## a C dangling bond (backed by three C, a C on a Si site of the top layer) with added SH near the interface of SiO2 on the polar faces of 4H-SiC (model 4), 1.1 Å into the 4H-SiC from interface 1, the Si face, (0001), of 4H-SiC against SiO2
DFT (r2SCAN) results
remark: one site in one model; one charge is only metastable; a lower structure may be missing; its depth differs with its charge; the same calculation in HSE06 missed its lab check
(+1/0) charge transition level above the VBM of 4H-SiC: -0.28 eV